Computed values

the reaction Rh(CH3C(O)CHC(CH2)O)(acac)2* → Rh(acac)2* + CH3C(O)CHC(CH2)O* on Rh(111) (acac: acetylacetonate) was studied in rev-vdW-DF2 (remark: this method puts whole depositions too far uphill), where its reaction energy for separately adsorbed reactants and products equals -0.39 eV.